First-principles data

Calculations on a (110)-oriented surface of SrAg2 (Imma) (10.3 Å thick film) with PBE+D3(BJ) (remark: doubtful: it includes the strain energy of another functional's geometry) yield a surface energy of 1.01 J/m².
With SevenNet-0 (machine-learned potential), we obtain for neutral interstitial Ti in TiSb2 (titanium diantimonide) (I4/mcm) (in the titanium-rich limit, using a cell of 24 atoms) a formation energy of 1.32 eV.